First-principles data

a-In-Zn-O (cation ratio In:Zn = 1:2), Zn atom (bonded to 4 O; to 5 O without the defect; 3.73 Å from the defect) at an O vacancy (charge 0; the missing O was bonded to 3 In and 2 Zn; nearest metals Zn at 1.6 Å, In at 1.9 Å, In at 2.4 Å, Zn at 2.4 Å and In at 2.7 Å) / HSE06 on r2SCAN geometries (remark: such values missed their lab check; a learned potential made the glass; includes a lasting rearrangement of the glass) / quadrupole coupling C_Q of ⁶⁷Zn 15.7 MHz
unmodified GaN (10-10) surface, ordered monolayer of the alcohol C18H38O (R-OH → RO* + H*, R = octadecyl, H* on a surface anion) / r2SCAN+rVV10 on rev-vdW-DF2 geometries (remark: this kind of calculation missed its lab check) / packing density with the lowest energy per molecule (out of 2.43, 3.04 and 4.06) 4.06 molecules/nm²
intergranular tungsten diffusion along the Σ3(112)[1-10] symmetrical tilt boundary in fcc iridium / RPBE (remark: the same calculation in r2SCAN missed its lab check) / segregation energy from its most stable site in bulk Ir (negative if bound) -0.05 eV
a-Ga-Zn-O (cation ratio Ga:Zn = 2:1), O atom (bonded to 2 Ga and 2 Zn; 2.65 Å from the defect) at interstitial H (charge -1; as H on metal; nearest metals Ga at 1.6 Å, Zn at 1.9 Å, Ga at 3.0 Å, Ga at 3.3 Å and Ga at 3.6 Å) / LAK on r2SCAN geometries (remark: such values missed their lab check; a learned potential made the glass; usually not the lowest form at this charge; includes a lasting rearrangement of the glass; the sign means little, as η is near 1) / quadrupole coupling C_Q of ¹⁷O 1.64 MHz
crystalline InAlP2 (P-4m2) with 3.4×10²⁰ cm⁻³ of Si impurities at 3.12% Al-site occupancy, ordered alloy, periodically repeated neutral dopants, lattice constants fixed at the undoped r2SCAN values, no SOC / r²SCAN (remark: not checked against measurements) / number of free electrons per dopant 1
pristine tungsten (110) substrate, surface W atom (bonded to 10 W, and to 2 C and O of the adsorbate; 0.1 Å above the adsorbate-free surface's top heavy atom) beside the adsorbed product of the step CCTBA → CO* + C11H10Co2O5* (CCTBA dissociates at its Co-C bond), θ = 0.88 nm⁻² / r2SCAN on r2SCAN+rVV10 geometries (remark: the product may have lower forms) / Bader charge of W (ground state) 0.57 e / Bader charge of W (with the core hole, counting its charge) 0.01 e
diffusion of the pair of substitutional S and a vacancy on Ir sites along the Σ3 (111)[1-10] symmetric tilt grain boundary in CsCl-type IrAl / r²SCAN (remark: not checked against measurements; a path might leave an antisite behind; a lower path may exist) / migration barrier (along [1-10]) 2.05 eV / migration barrier (along [11-2]) 2.05 eV / migration barrier in the easiest direction minus the bulk's -2.60 eV / migration barrier in the easiest direction minus the bulk's, plus the segregation energy -4.34 eV
ordered Hf0.5Zr0.5O2 in Pc, lanthanum substitutional on hafnium, total spin moment of 3 μB in the +2 charge state and 2 μB in the +1 charge state / DD-r2SCAN (remark: the same atoms are lower as another defect; the spin is unsure; from an extrapolated curve; such values missed their lab check) / relaxation energy (charge +2, from the geometry of charge +1) 1.13 eV / Huang Rhys factor (charge +2, from the geometry of charge +1) 34
Si in P6_3/mmc, hexagonal-diamond structure, in shear on (10-10) along [-12-10], other stresses relaxed / r²SCAN (remark: not checked against measurements) / engineering shear strain at the peak stress 24.5 %
HfSiO4 in I41/amd, Ta on Si's site / G0W0@r2SCAN + r2SCAN relaxation energies (remark: spin-orbit coupling matters here, and is left out; less sure for a partly filled d or f shell; an unsure finite-size correction; the carriers may be the host's own; a charge may not be stable; the host's gap may be too narrow; not converged with the cell's size; not checked against measurements) / transition level above valence band (-4/-5) 7.52 eV
zinc-blende ZnS in F-43m, S on Zn's site, net spin 1 μB at charge +1 and 0 μB at charge 0 / r²SCAN (remark: one vibration describes it poorly; from an extrapolated curve; such values missed their lab check) / Huang Rhys factor (charge +1, from the geometry of charge 0) 36
wurtzite BeO, boron substitutional on beryllium, total spin moment of 0 μB in the -1 charge state and 1 μB in the -2 charge state / HSE06 (remark: it has rearranged away from the named sites; one charge is never the lowest (negative U); such barriers missed their lab check, and real ones can be far lower) / classical capture barrier from the configuration-coordinate curves (electron capture at charge -1) 0.69 eV
Sb in place of one Sc atom in the top plane of the Sc-terminated ScSi(010) surface, axes c < a < b, Sb relaxes off the site / rev-vdW-DF2 (remark: metastable, as the impurity lies lower away from the site) / height of Sb above the clean surface's top atoms 1.21 Å / displacement of Sb from the lattice site 1.75 Å / distance from Sb to the nearest Si 2.67 Å / distance from Sb to the nearest Sc 2.84 Å / Bader charge of Sb -0.31 e / largest displacement of a host atom 0.19 Å
Al(CH3) adsorbed on Al-terminated NiAl(100) / RPBE//rev-vdW-DF2 (remark: the same calculation in rev-vdW-DF2 missed its lab check) / formation energy (against Al(s), CH4(g) and H2(g)) -0.44 eV
AlI3* dissociation to AlI2* + I* on the Al/Co termination of CoAl(110), I-precovered at 3.3 nm⁻², 0.91 nm² surface supercell / optB88-vdW//rev-vdW-DF2 (remark: the same calculation in rev-vdW-DF2 missed its lab check on clean surfaces' barriers) / activation barrier from the adsorbed reactant 0.23 eV / energy of the transition state relative to the gas-phase reactant -2.46 eV / energy of the transition state less that on the clean surface, both relative to the gas 0.82 eV
m-HfO2, scandium substitutional on hafnium adjacent to a magnesium substitutional on hafnium, charge 0, spin 1/2, about C1 symmetry, nucleus: Hf with 7 O at 2.05 to 2.31 Å, 3.12 Å from the atom with the most spin / HSE06 (remark: the isotropic part lacks core polarization) / principal ¹⁷⁷Hf hyperfine value (smallest in size) -6.85 MHz / principal ¹⁷⁷Hf hyperfine value (middle in size) -7.58 MHz / principal ¹⁷⁷Hf hyperfine value (largest in size) -7.98 MHz
second transition state in the aqueous cleavage of the Si-O bond of SiF2-O in the ring SiF2O(SiH2O) (a cluster model of strained SiO2) by H3PO4, 3 further explicit waters, etchant at 1 mol/L, associative path; at this point: 2 H transfers / ωB97M-V/SMD//B3LYP-D4 / Si-O Wiberg bond order (bond to the leaving group) 0.58 / intrinsic atomic orbital charge on the central Si 1.97 e / intrinsic atomic orbital charge on the leaving O -1.06 e
1L WSe2 covered by amorphous HfO2, Se vacancy (charge -2; 1.6 Å into the monolayer WSe2 from the interface; nearest its centre are W at 2.4 Å, W at 2.4 Å and W at 2.6 Å) in a stack / PBEsol on HSE06+D3(BJ) geometries (remark: atoms' shifts narrowly missed their lab check; one small model of the interface) / initial-state W 4f binding-energy shift caused by the defect (mean over 2 atoms 2.4 Å from the defect's centre) -0.90 eV / initial-state W 4f binding-energy shift caused by the defect (one atom 2.6 Å from the defect's centre) -1.14 eV / initial-state Se 3d binding-energy shift caused by the defect (one atom 3.1 Å from the defect's centre) -0.63 eV / initial-state O 1s binding-energy shift caused by the defect (one atom 3.1 Å from the defect's centre) -0.02 eV / initial-state Se 3d binding-energy shift caused by the defect (one atom 3.2 Å from the defect's centre, the lower in value of 2 sorts there) -0.65 eV / initial-state Se 3d binding-energy shift caused by the defect (mean over 3 atoms 3.2 Å from the defect's centre, the higher in value of 2 sorts there) -0.56 eV
monoclinic ZrO2 in P21/c, Ga on Zr's site next to a vacancy of O, charge 0, spin 1/2, on the O site with 3 Zr at a mean 2.09 Å, about C1 symmetry, nucleus: Zr with 7 O at 2.06 to 2.29 Å, 3.4 Å from the atom with the most spin / HSE06 (remark: hardly checked against measurements for such a metal; this charge is never the stable one; the orbital term is left out, and may be large; the isotropic part lacks core polarization) / axial ⁹¹Zr hyperfine coupling b (A∥ = a + 2b) 0.40 MHz
amorphous In-Ga oxide (In:Ga = 1:5), Ga atom (bonded to 4 O; 3.68 Å from the defect) at an O vacancy (charge +2; the missing O was bonded to 1 In and 2 Ga; nearest metals Ga at 2.4 Å, Ga at 2.6 Å, In at 2.6 Å, In at 3.0 Å and Ga at 3.1 Å) / HSE06 on r2SCAN geometries (remark: such values missed their lab check; a learned potential made the glass; includes a lasting rearrangement of the glass; the sign means little, as η is near 1) / quadrupole coupling C_Q of ⁷¹Ga -29.0 MHz
amorphous 3:2:1 indium-gallium-zinc oxide, Ga atom (bonded to 4 O; 2.80 Å from the defect) at an O vacancy holding one H (charge +1; as H on metal; the missing O was bonded to 1 In, 2 Ga and 1 Zn; nearest metals Ga at 1.8 Å, In at 2.0 Å, Ga at 2.6 Å, Zn at 3.1 Å and Ga at 3.2 Å) / HSE06 on r2SCAN geometries (remark: such values missed their lab check; a learned potential made the glass) / quadrupole coupling C_Q of ⁷¹Ga 9.6 MHz
sinoite (Si2N2O), nitrogen-on-oxygen antisite adjacent to a nitrogen-on-oxygen antisite, charge +1, spin 1/2, about Cs symmetry, nucleus: Si with 4 N at 1.69 to 1.84 Å, 1.84 Å from the atom with the most spin, mean of 2 alike / r2SCAN on HSE06 geometries (remark: the isotropic part lacks core polarization) / isotropic ²⁹Si hyperfine coupling a 17.4 MHz / axial ²⁹Si hyperfine coupling b (A∥ = a + 2b) 0.62 MHz
layered hexagonal (held flat) GaN with Be on 16.7% of the cation sites and Ge on 16.7% of the cation sites, stress-free, one quasi-random Ga32Be8Ge8N48 cell / LDA (remark: not checked against measurements) / lattice constant a 3.187 Å / lattice constant c 4.735 Å
α-cristobalite SiO2(101) with a single-silanol density of 4.9 nm⁻², band of the rock of CH3 bonded to C (mixed with the C-C stretch of CH3 bonded to C; the 2nd highest in wavenumber of 3 such; 5 modes per cell) at the reacting site after the step O-H* + Mo(NtBu)2(NMe2)2 → O-Mo(NtBu)2(NMe2)* + HNMe2, 1.6 nm² supercell / r2SCAN+rVV10 (remark: such values missed their lab check in r2SCAN+rVV10; the product may have lower forms) / harmonic wavenumber (intensity-weighted mean) 949 cm-1 / harmonic wavenumber with D in place of H 730 cm-1
amorphous InGaZnO4 with 6.9 OH/nm², band of the In-O stretch of OH bonded to Hf and In (one mode per cell) at the reacting site after the step O-HfCl3* + H2O → O-HfCl2(OH)* + HCl (earlier: HfCl4 binds at O-H and loses Cl as HCl), 1.2 nm² supercell / PBEsol (remark: one small patch, and a learned potential made the glass; other bonds also changed, which the equation doesn't show; the product may have lower forms) / mean length of the stretching bonds 2.110 Å
β-Si3N4(0001) with 6.0 Si–H bonds and 6.0 NH groups per nm², one impact of a neutral 25 eV Ar atom, normal incidence, impact parameter 0.10 Å to H (0.6 Å above the top) and 0.53 Å to N (0.2 Å below the top), slab at 0 K / r2SCAN molecular dynamics (remark: one trajectory, not a mean) / greatest depth of the Ar (below the host's highest atom, negative above it) -0.02 Å / closest approach of the projectile to any H atom 1.43 Å / closest approach of the projectile to any N atom 1.83 Å / closest approach of the projectile to any Si atom 2.45 Å / greatest recoil energy of any of the slab's Si atoms 1.65 eV / greatest recoil energy of any of the slab's N atoms 5.08 eV
gaseous MnEt(CO)4⁺, doublet, cation of: tetracarbonyl(ethyl)manganese / ωB97M-V//ωB97X-D3(BJ) / electronic energy of the quartet relative to the doublet 0.65 eV
wurtzite ZnO containing 25 at.% calcium relative to total cations, (0001) film, +3% biaxial strain, Zn36Ca12O48 SQS cell, homogeneous polarization switching via the h-BN-like structure / LDA (remark: not checked against measurements) / switching barrier 71.1 meV per formula unit / energy of the reversed state relative to the start, with the dopants left in place 2.6 meV per formula unit / spontaneous polarization (half the charge switched along c) 56.5 μC/cm²
α-AlF3(01-12) at its fivefold site, ligand transfer F* + CCl4 → Cl* + CFCl3, which hands Cl to a top Al atom (originally bonded to 5 F), 1.92 nm² cell / r2SCAN+rVV10 (remark: the saddle may be that of another motion) / zero-point correction to the activation barrier (from the adsorbed state) 0.00 eV / zero-point correction to the transition-state energy (relative to the separated reactants) 0.02 eV
V2N in P-31m, vacancy-mediated hafnium diffusion, occupying the V lattice site, associated with a missing V atom / PBEsol on r2SCAN geometries (remark: not checked against measurements) / solute-vacancy binding energy (positive if they attract) 0.24 eV
β-ZrF4(-111), ligand transfer F* + Zn(CH3)2 → CH3* + ZnF(CH3), which hands CH3 to a top Zr atom (originally bonded to 6 F), 1.80 nm² cell / transition-state theory on r2SCAN+rVV10 (remark: this method missed its lab check on barriers; the products lie above the transition state) / log10 of the rate of crossing the barrier in s⁻¹ (from the gas at 1 Torr, per free site, 150 °C) -0.7 / log10 of the rate of crossing the barrier in s⁻¹ (from the gas at 1 Torr, per free site, 250 °C) -0.3 / log10 of the rate of crossing the barrier in s⁻¹ (from the gas at 1 Torr, per free site, 350 °C) -0.1 / log10 of the rate constant of crossing the barrier in s⁻¹ (from the adsorbed state, 150 °C) 4.1 / log10 of the rate constant of crossing the barrier in s⁻¹ (from the adsorbed state, 250 °C) 5.5 / log10 of the rate constant of crossing the barrier in s⁻¹ (from the adsorbed state, 350 °C) 6.5
Hf0.5Zr0.5O2 (orthorhombic, (100) orientation) on Al2O3 (amorphous), O atom (bonded to 3 Al at 1.78 to 1.83 Å; 2.6 Å from the defect's centre; 2.3 Å into the amorphous Al2O3 from the interface) at an O vacancy (charge 0; at the interface) in a stack / HSE06 ΔSCF (remark: atoms' shifts narrowly missed their lab check; one small model of the interface; the alloy is an ordered stand-in) / core-level O 1s binding-energy shift (relative to the same atom without the defect) -0.01 eV